Calculations on gaseous AlHEt (name: ethylhydridoaluminium) with ωB97M-V//ωB97X-D3(BJ) (remark: not checked against measurements) yield a vertical IE of 7.15 eV, a vertical EA of 0.69 eV, an adiabatic electron affinity EA_ad of 1.04 eV and a first VDE of the corresponding monoanion of 1.27 eV.
Calculations on gaseous Al(iBu) (name: isobutylaluminium) with PBE0-D3(BJ)//ωB97X-D3(BJ) yield a vertical IE of 7.20 eV and an adiabatic ionization energy of 7.02 eV.
Calculations on gaseous SiF(OH) (name: fluoro(hydroxo)silicon) with r2SCAN-D4//ωB97X-D3(BJ) (remark: not checked against measurements) yield a vertical IE of 10.20 eV and an adiabatic ionization energy of 9.57 eV.
Calculations on gaseous RuF3Cl (name: chlorotrifluororuthenium) with ωB97M-V//ωB97X-D3(BJ) (remark: not checked against measurements; a ground state's spin is unsure; spin-contaminated) yield a vertical IE of 11.97 eV.
Calculations on gaseous MoCl3(NH2) (name: amidotrichloromolybdenum) with ωB97M-V//ωB97X-D3(BJ) (remark: not checked against measurements) yield a vertical IE of 8.47 eV, an adiabatic ionization energy of 8.15 eV, a vertical EA of 1.63 eV, an adiabatic electron affinity EA_ad of 2.51 eV and a first VDE of the corresponding monoanion of 3.44 eV.
With ωB97M-V//ωB97X-D3(BJ), we obtain for gaseous CoH (name: cobalt monohydride) (remark: not checked against measurements) a vertical IE of 8.06 eV, an adiabatic ionization energy of 8.07 eV and a vertical EA of 0.46 eV.
With ωB97M-V//ωB97X-D3(BJ), we obtain for gaseous AlEt2Cl (name: chlorodiethylaluminium) a vertical IE of 9.44 eV and an adiabatic ionization energy of 8.79 eV.
Calculations on gaseous VOBr2 (name: dibromooxovanadium) with B2GP-PLYP-D3(BJ)//ωB97X-D3(BJ) (remark: not checked against measurements; the double hybrid and the other functionals disagree) yield a vertical IE of 8.90 eV.
Calculations on gaseous ZrI2 (name: zirconium diiodide) with ωB97M-V//ωB97X-D3(BJ) yield a vertical IE of 7.30 eV.
Calculations on gaseous SiOClBr (name: bromochlorooxosilicon) with B2GP-PLYP-D3(BJ)//ωB97X-D3(BJ) yield a vertical IE of 11.13 eV and an adiabatic ionization energy of 10.56 eV.
Calculations on gaseous AsF2 (name: arsenic difluoride) with PBE0-D3(BJ)//ωB97X-D3(BJ) (remark: not checked against measurements) yield a vertical IE of 9.32 eV, an adiabatic ionization energy of 9.15 eV, a vertical EA of 0.87 eV, an adiabatic electron affinity EA_ad of 1.07 eV and a first VDE of the corresponding monoanion of 1.25 eV.
With r2SCAN-D4//ωB97X-D3(BJ), we obtain for gaseous BMeF (name: fluoro(methyl)boron) (remark: not checked against measurements) a vertical IE of 8.51 eV, a vertical EA of -0.07 eV, an adiabatic electron affinity EA_ad of 0.14 eV and a first VDE of the corresponding monoanion of 0.40 eV.